Computed values

* (010) facet of YF3, reaction YH2* + F* + SiH4(g) → YH3* + SiH3F(g) at a top Y atom (originally bonded to 8 F), cell area 1.66 nm²: rev-vdW-DF2//r2SCAN+rVV10 (remark: not checked against measurements) reaction energy for uptake of the ligand 1.26 eV
* Co(iPr-amd)2 adsorbed on Al/Co-terminated CoAl(110), iPr-amd: N,N'-diisopropylacetamidinate: detailed balance with unit sticking on rev-vdW-DF2 (remark: this method missed its lab check on binding energies; the program warned about an electronic state) log10 of the desorption rate constant in s⁻¹ at 200 °C -8.0, log10 of the desorption rate constant in s⁻¹ at 300 °C -2.9, log10 of the desorption rate constant in s⁻¹ at 400 °C 0.6
* loss of one H atom from adsorbed MoO(OH) to the Mo(321) surface, leaving MoO2* and H*: r2SCAN+rVV10//rev-vdW-DF2 (remark: this method puts whole depositions too far uphill) ΔE_rxn (species adsorbed separately) -1.48 eV
* TaSi2 (space group P6_222, #180), interstitial sodium atom: PBEsol on r2SCAN geometries (remark: not checked against measurements; it pushes an atom of Si off its site) heat of solution of Na from bulk sodium 6.91 eV
* gas-phase reaction HN(CH3)2 + cyclo[NHSiH2NHSiH2] → CH3N(CH3)SiH2NHSiH2NH2, second reactant: a molecular model of a silazane ring of two Si; surface modeled: silicon nitride: transition-state theory with Eckart tunneling on PW6B95-D3(BJ)//ωB97X-D3(BJ) (remark: not checked against measurements; a structure keeps a stray imaginary mode) log10(k∞/cm³ molecule⁻¹ s⁻¹) at 100 °C -20.7, log10(k∞/cm³ molecule⁻¹ s⁻¹) at 200 °C -19.4, log10(k∞/cm³ molecule⁻¹ s⁻¹) at 300 °C -18.5, log10(k∞/cm³ molecule⁻¹ s⁻¹) at 400 °C -17.8
* reaction Co(CO)* → Co* + CO* on Co/Si-terminated CoSi(100) precovered with 13.7 Si per nm², A = 1.17 nm²: harmonic transition-state theory on rev-vdW-DF2 (remark: this method missed its lab check on clean surfaces' barriers; an adsorbed state may be short-lived; the barrier may be too high, as the path starts above the reactants' lowest state; the saddle has no imaginary mode on a rigid slab) log10(k_rev/s⁻¹) at 300 °C, per site at unit coverages 10.0
* beta-Si3N4, interstitial zinc atom: HSE06 (remark: a lower state may be missing; the host's gap may be too narrow; this method missed its lab check) (+1/+2) defect level above the top of the valence band 2.49 eV, (+1/+2) defect level below the bottom of the conduction band 3.28 eV, (0/+1) defect level above the top of the valence band 3.03 eV, donor ionization energy (0/+1) 2.74 eV, (-2/0) defect level above the top of the valence band 5.14 eV, (-2/0) defect level below the bottom of the conduction band 0.62 eV
* amorphous SiO2 with 4.1 OH per nm², reaction O-[C3H9Si]* + RuCpEt(CO)2 → O-Ru(C5H5)(CO)2* + [C3H9Si]Et (RuCpEt(CO)2 = dicarbonyl(cyclopentadienyl)(ethyl)ruthenium) at a full inhibitor layer of (dimethylamino)trimethylsilane (bound by SiMe3(NMe2) + H* → SiC3H9* + C2H7N; 2.8 per nm²), 1.45 nm² cell, gas at 10 Pa: transition-state theory on r2SCAN+rVV10 (remark: not checked against measurements; from a constrained structure, not a true saddle; one patch of a glass that a learned potential made; the slab has a lower form; with estimated vibrations) log10 of the attempt frequency for reaction from the adsorbed state in s⁻¹ at 250 °C 12.8, log10 k_fwd (k_fwd in s⁻¹, adsorbed reactant) at 250 °C -24.1
* free-standing (011) slab of polar orthorhombic (Pca21) ZrO2 with 8 cation layers, polar axis ∥ c, H2O adsorbed on both sides (3 per side per 38 Å² cell), the positive side losing 1 H⁺ per cell to the negative side: r2SCAN+rVV10 (remark: not checked against measurements) effective CN in cation plane 1, counted from the surface toward which the polarization points 6.3, effective CN in cation plane 2, counted from the surface toward which the polarization points 6.9, effective CN in cation plane 3, counted from the surface toward which the polarization points 6.8, effective CN in cation plane 4, counted from the surface toward which the polarization points 6.7, effective CN in cation plane 5, counted from the surface toward which the polarization points 6.7, effective CN in cation plane 6, counted from the surface toward which the polarization points 6.7
* ZrHfO4 (space group Pc, #7), interstitial hydrogen atom neighboring a vacancy on the zirconium sublattice, defect with net charge -3 in the polar orthorhombic polymorph, (001) planes occupied alternately by hafnium and zirconium: r2SCAN (remark: such values missed their lab check) initial-state O 1s core-level shift ΔEB with respect to the perfect crystal for the atom at 2.9 Å from the defect centre -1.03 eV, initial-state O 1s core-level shift ΔEB with respect to the perfect crystal for the atom at 3.1 Å from the defect centre -0.42 eV, initial-state O 1s core-level shift ΔEB with respect to the perfect crystal for the atom at 3.3 Å from the defect centre -0.39 eV, initial-state O 1s core-level shift ΔEB with respect to the perfect crystal for the atom at 3.4 Å from the defect centre -0.32 eV, initial-state O 1s core-level shift ΔEB with respect to the perfect crystal for the atom at 3.7 Å from the defect centre -0.37 eV
* P42/nmc tetragonal ZrO2, Pb on 6.25% of cation sites, compensating O vacancies on 3.12% of O sites, σ = 0, single SQS configuration, Zr30Pb2O62: HSE06 (remark: the same calculation in r2SCAN+rVV10 missed its lab check; the tetragonal cell is distorted, and is tetragonal only on average) orientationally averaged static dielectric constant, clamped cell 36.4, lowest principal static κ at fixed strain 32.5, ε2^S (static, ε1^S ≤ ε2^S ≤ ε3^S, principal values) 32.6, highest principal static k value at fixed strain 44.2
* aqueous-phase scission of the Si-C linkage by OH⁻ in the SiF3-CH3 cluster representing an organosilicate low-κ dielectric, explicit solvation by 4 further H2O, 1 mol dm⁻³ etchant, by an associative mechanism: ωB97M-V/SMD//B3LYP-D4 (remark: this method missed its lab check) ΔEel(separated reactants → product complex) -211.5 kJ mol⁻¹
* bare TiN(100), bis(ethylcyclopentadienyl)ruthenium adsorbed on a full inhibitor layer of benzotriazole (bound by benzotriazole → C6H4N3* + ½ H2; 5.0 per nm²), less one molecule per cell,, 1.78 nm² cell, gas at 10 Pa: transition-state theory on r2SCAN+rVV10 (remark: not checked against measurements; with estimated vibrations) common logarithm of the fraction of sites occupied by the intact molecule at equilibrium at 250 °C, disregarding reactions -8.6
* 4H-SiC (space group P6_3mc, #186), substitutional nickel on the silicon site, 4H, Si(h) site, charge state -1, 3 unpaired electrons, free-carrier scattering neglected, defect concentration 1×10²⁰ cm⁻³, directionally averaged: PBEsol (partly with r2SCAN force constants) + T-matrix and Boltzmann transport (remark: the same calculation in r2SCAN missed its lab check on dopants that give free carriers; the defect's scattering is probably a little low; leaves out scattering by the defect's spin or reorientation; from a small supercell, whose images affect the defect strongly) reduction in lattice thermal conductivity at 300 K 52 %, added lattice thermal resistivity Δ(1/κL) at 300 K 2.5 m K/kW
* zinc-blende InP (space group F-43m), As on In's site, charge +2, no free-carrier scattering, 1e20 defects/cm³: r2SCAN + T-matrix and Boltzmann transport (remark: this method missed its lab check on dopants that give free carriers; the defect's scattering is probably a little low) lattice thermal conductivity κL at 200 K 46.8 W/m·K, lattice thermal conductivity κL at 400 K 25.0 W/m·K, lattice thermal conductivity κL at 600 K 16.6 W/m·K
* amorphous In-Zn mixed oxide with a molar In-to-Zn ratio of 1:1, O atom (bonded to 4 Zn; 3.67 Å from the defect) at an O vacancy (charge +2; the missing O was bonded to 3 In and 1 Zn; nearest metals Zn at 2.1 Å, In at 2.4 Å, In at 2.6 Å, In at 2.7 Å and Zn at 2.8 Å): r2SCAN (remark: not checked against measurements; a learned potential made the glass; without the cell's charged background, about 0.2 eV higher per unit of positive charge; with the core hole its sign may differ) O 1s BE shift (initial state only) vs. mean O BE of the defect-free film -0.33 eV, defect-induced initial-state shift in the O 1s binding energy of the same atom -0.05 eV
* the reaction Al(CH3CH(CH2)CH3)2(EtCp)* → Al(CH3CH(CH2)CH3)2* + (EtCp)* on Al-terminated RuAl(100): RPBE//rev-vdW-DF2 (remark: no saddle, and the path may rise further) energy of the highest point on the proposed path relative to the adsorbed reactant 0.06 eV, Ea,app along the proposed path (gas-phase reactant as reference) 0.15 eV
* amorphous 1:3:2 indium-gallium-zinc oxide, O atom (bonded to 1 In, 2 Ga and 1 Zn at 1.89 to 2.36 Å), quenched, defect-free, sample ID 2: r2SCAN (remark: such values missed their lab check; a learned potential made the glass) ¹⁷O QCC (C_Q) 3.79 MHz, ηQ 0.87
* pseudomorphic Ir overlayer on bare TiN(111)-Ti, film thickness of 2 monolayers: r2SCAN+rVV10 (remark: the slab's magnetism may be an artefact) work function Φ 5.39 eV, shortest bond from the contact layer to a substrate Ti atom 2.66 angstrom, mean Bader charge per first-layer atom -0.63 e, surface-layer spin moment per atom, magnitude, from Hirshfeld analysis 0.85 Bohr magnetons, Ed − EF of the surface layer -1.78 eV
* alpha-Al2O3, substitutional cadmium on the aluminum site, charge -1, atom: O with 3 Al at 1.81 to 1.93 Å and 1 Cd at 2.32 Å, 2.3 Å from the defect: PBEsol ΔSCF on r2SCAN geometries (remark: such values missed their lab check) O 1s core-electron binding energy shift (ΔCEBE) relative to the pristine lattice -1.04 eV
* H-atom loss on electron ionization of gaseous BH2I (products: BHI⁺ + H + 2 e⁻): CCSD(T)//ωB97X-D3(BJ) (remark: not checked against measurements) minimum energy thermochemically required for the reaction at 0 K 11.64 eV
* gas-phase dissociative electron attachment e⁻ + AsMe2(SMe) → AsMe(SMe)⁻ + CH3: ωB97M-V//ωB97X-D3(BJ) (remark: not checked against measurements) minimum energy thermochemically required for the reaction at 0 K 1.44 eV
* self-diffusion along the (210)[001] Σ5 symmetric tilt grain boundary of fcc Cu: PBEsol (remark: the same calculation in r2SCAN missed its lab check) VFE of Cu 0.45 eV, formation energy of the Cu self-interstitial atom (SIA) 0.31 eV
* silicon-doped monoclinic ZrO2, S.G. P21/c, 6.25% cation-site doping, 3.12% of O sites vacant and uncompensated, σ = 0, single SQS configuration, Zr30Si2O62: HSE06 (remark: not checked against measurements) shortest lattice parameter of the pseudocubic cell 5.137 angstrom, length of the middle pseudocubic axis 5.176 angstrom, longest edge of the pseudocubic cell 5.353 angstrom
* the gas-phase dissociative ionization e⁻ + GeMe2(OMe)2 → GeMe(OMe)2 + CH3⁺ + 2 e⁻: B2GP-PLYP-D3(BJ)//ωB97X-D3(BJ) (remark: not checked against measurements) minimum energy thermochemically required for the reaction at 0 K 13.18 eV
* SiH3N(CH3)2 + SiF2 → CH3N(CH3)SiH2SiHF2 (insertion, gas phase): ωB97X-D3(BJ) Hirshfeld charge on the less positive Si at the reaction site in the product 0.28 e, Hirshfeld charge on the more positive Si at the reaction site in the product 0.40 e
* amorphous In-Ga-Zn oxide (In:Ga:Zn = 3:1:1), O atom (bonded to 3 In and 1 Ga at 1.87 to 2.22 Å), defect-free, quenched sample 3: HSE06 on r2SCAN geometries (remark: such values missed their lab check; a learned potential made the glass; the sign means little, as η is near 1) ¹⁷O QCC (C_Q) -2.38 MHz
* H-terminated Si(100)-(2×1) (one H per dimer atom), band of the C-H stretch of CH2 bonded to two C (mixed with the antisymmetric C-H stretch of CH2 bonded to C and Si; one mode per cell) at the reacting site after the step Si-H* + Si(nPr)Cl3 → Si-Si(nPr)Cl2* + HCl, simulation cell of 1.2 nm²: rev-vdW-DF2 (remark: the product may have lower forms) harmonic frequency 2948 cm⁻¹
* the reaction CH3N(CH)CHCHN(CH2)CH2* → CH3N(C)CHCHN(CH2)CH2* + H* on Ni-terminated δ-Ni2Si(100) (axes b < a < c): harmonic transition-state theory on r2SCAN+rVV10//rev-vdW-DF2 (remark: the same calculation in rev-vdW-DF2 missed its lab check on barriers) log10 of the rate constant of the forward reaction in s⁻¹ at 200 °C 4.9, log10 of the rate constant of the forward reaction in s⁻¹ at 300 °C 6.3, log10 of the rate constant of the forward reaction in s⁻¹ at 400 °C 7.4, log10(k_rev/s⁻¹) at 300 °C, per site at unit coverages 7.7
* a-TiO2 (4.1 OH/nm²), Mo(CO)6 adsorbed, supercell area of 1.46 nm²: ωB97M-V//r2SCAN+rVV10 (remark: not checked against measurements; one patch of a glass that a learned potential made) molecular ΔE_ads (negative for binding) -0.74 eV
* bare NiAl(110), full inhibitor layer of aniline (bound by aniline → C6H6N* + ½ H2), 0.92 nm² cell, 4.3 molecules per nm²: rev-vdW-DF2//r2SCAN+rVV10 (remark: r2SCAN+rVV10 missed its lab check on layers' densities and losses) layer-averaged reaction energy per molecule -0.56 eV, re-adsorption reaction energy of the least strongly bound molecule -0.58 eV
* initially bare Ru(0001), after adsorbing 4.0 H per nm², removal of one surface atom as Ru(g), 0.76 nm² cell: rev-vdW-DF2//r2SCAN+rVV10 (remark: not checked against measurements; an upper bound) minimum removal energy over the sites sampled, any ligands coming from the surface 8.82 eV